First-principles data

Within PBE, Na2LiAg2F5 (Imm2) (remark: doubtful: the cell and its end members may not have kept one structure) is found to have an energy of mixing ΔE_mix (reference states: Na3Ag2F5 and Li3Ag2F5, both in space group Immm) of 9.320 meV atom⁻¹.